First-principles data

## monoclinic HfO2 in P21/c, Y on Hf's site next to interstitial Cu, charge +1, spin 1/2, about C1 symmetry, nucleus: Cu with 4 O at 1.90 to 1.92 Å and 2 Hf at 2.55 Å, part of the defect and with the most spin
PBEsol on HSE06 geometries results
spin density integrated over the atom's Voronoi cell: 0.506 electrons

## monoclinic ZrO2 in P21/c, Mo on Zr's site, charge +1, spin 1/2, about C1 symmetry, nucleus: Mo with 7 O at 1.88 to 2.31 Å, part of the defect and with the most spin
r²SCAN on HSE06 geometries results
spin density integrated over the atom's Voronoi cell: 0.808 electrons

## HfZrO₄ in Pc, F-La pair (F_O–La_Hf), polar orthorhombic phase, Hf and Zr in alternate (001) planes, charge +1, spin 1/2, on the O site with 1 Hf and 2 Zr at a mean 2.11 Å, about C1 symmetry, nucleus: La with 7 O at 2.29 to 2.98 Å and 1 F at 2.45 Å, part of the defect, 2.32 Å from the atom with the most spin
HSE06 results
remark: a lower, rearranged state exists
spin density integrated over the atom's Voronoi cell: 0.032 electrons
spin-up minus spin-down s occupation in the atom's PAW sphere: 0.003 electrons
spin-up minus spin-down p occupation in the atom's PAW sphere: 0.019 electrons
integrated d spin density inside the atomic PAW sphere: 0.008 electrons
atomic f spin population ρf (PAW sphere): 0.005 electrons

## 4H-SiC, Cl-Ga pair (Cl_C–Ga_Si), 4H polytype, charge +1, spin 1/2, on the hexagonal site of C and the hexagonal site of Si, about Cs symmetry, nucleus: Si with 4 C at 1.89 to 1.91 Å and 1 Si at 2.63 Å, 2.63 Å from the atom with the most spin
HSE06 results
spin density integrated over the atom's Voronoi cell: 0.052 electrons
spin-up minus spin-down p occupation in the atom's PAW sphere: 0.001 electrons
integrated d spin density inside the atomic PAW sphere: 0.015 electrons

## zinc-blende SiGe in F-43m, Sn-vacancy pair (Sn_Ge–V_Si), an ordered alloy, charge +1, spin 1/2, about Cs symmetry, nucleus: Ge with 3 Si at 2.40 to 2.44 Å, 3.86 Å from the atom with the most spin, mean of 2 alike
HSE06 results
remark: sensitive to the k-mesh
spin density integrated over the atom's Voronoi cell: 0.080 electrons
spin-up minus spin-down s occupation in the atom's PAW sphere: 0.007 electrons
spin-up minus spin-down p occupation in the atom's PAW sphere: 0.037 electrons
integrated d spin density inside the atomic PAW sphere: 0.001 electrons

## cubic Y₂O₃ in Ia-3, Ge-Hf pair (Ge_Y–Hf_Y), charge -1, spin 1/2, on the Y site with 6 O at a mean 2.28 Å and the Y site with 6 O at a mean 2.28 Å, about C1 symmetry, nucleus: Y with 6 O at 2.27 to 2.33 Å, 3.3 Å from the atom with the most spin
HSE06 results
spin density integrated over the atom's Voronoi cell: 0.055 electrons
spin-up minus spin-down s occupation in the atom's PAW sphere: 0.001 electrons
spin-up minus spin-down p occupation in the atom's PAW sphere: 0.005 electrons
integrated d spin density inside the atomic PAW sphere: 0.037 electrons
atomic f spin population ρf (PAW sphere): 0.003 electrons

## diamond cubic Si in Fd-3m, Bi on Si's site next to a vacancy of Si, charge +1, spin 1, about Cs symmetry, nucleus: Si with 4 Si at 2.35 to 2.36 Å, 5.89 Å from the atom with the most spin, mean of 2 alike
DD-PBE0 on HSE06 geometries results
remark: the ground state is unsure
spin density integrated over the atom's Voronoi cell: 0.015 electrons

## diamond-cubic Ge, substitutional Pt impurity, at the measured lattice, charge -1, spin 1/2, about Cs symmetry, nucleus: Ge with 4 Ge at 2.45 Å, 6.2 Å from the atom with the most spin, mean of 2 alike
HSE06 results
remark: sensitive to the k-mesh
spin density integrated over the atom's Voronoi cell: 0.035 electrons
spin-up minus spin-down s occupation in the atom's PAW sphere: 0.004 electrons
spin-up minus spin-down p occupation in the atom's PAW sphere: 0.019 electrons
integrated d spin density inside the atomic PAW sphere: 0.001 electrons

## HfSiO4 in I41/amd, Al on Si's site next to Ti on Hf's site, charge 0, spin 1/2, about Cs symmetry, nucleus: Hf with 8 O at 2.10 to 2.41 Å, 2.41 Å from the atom with the most spin
DD-PBE0 on HSE06 geometries results
spin density integrated over the atom's Voronoi cell: -0.008 electrons

## hexagonal La₂O₃ in P-3m1, Hf-N pair (Hf_La–N_O), charge +1, spin 1/2, on the O site with 6 La at a mean 2.73 Å, about C1 symmetry, nucleus: La with 6 O at 2.35 to 2.75 Å and 1 N at 2.82 Å, 2.82 Å from the atom with the most spin
DD-PBE0 on HSE06 geometries results
remark: this charge is never the stable one
spin density integrated over the atom's Voronoi cell: 0.013 electrons

## wurtzite GaN in P6₃mc, Mn-Sc pair (Mn_Ga–Sc_Ga), charge -1, spin 5/2, about Cs symmetry, nucleus: Sc with 4 N at 2.02 to 2.07 Å, part of the defect, 3.2 Å from the atom with the most spin
r²SCAN on HSE06 geometries results
spin density integrated over the atom's Voronoi cell: 0.029 electrons

## β-Si₃N₄ in P6₃/m, substitutional vanadium on the Si site, charge 0, spin 1/2, about Cs symmetry, nucleus: Si with 4 N at 1.72 to 1.73 Å, 3.08 Å from the atom with the most spin
DD-PBE0 on HSE06 geometries results
spin density integrated over the atom's Voronoi cell: 0.003 electrons

## sinoite (Si₂N₂O), substitutional Ni on the Si site, charge -2, spin 1, about C1 symmetry, nucleus: Si with 1 O at 1.64 Å and 3 N at 1.65 to 1.76 Å, 3.16 Å from the atom with the most spin
r²SCAN on HSE06 geometries results
spin density integrated over the atom's Voronoi cell: 0.005 electrons

## zircon (ZrSiO₄), Al-Y pair (Al_Si–Y_Zr), charge -1, spin 1/2, about Cs symmetry, nucleus: Si with 4 O at 1.61 to 1.63 Å, 4.02 Å from the atom with the most spin
r²SCAN on HSE06 geometries results
spin density integrated over the atom's Voronoi cell: 0.000 electrons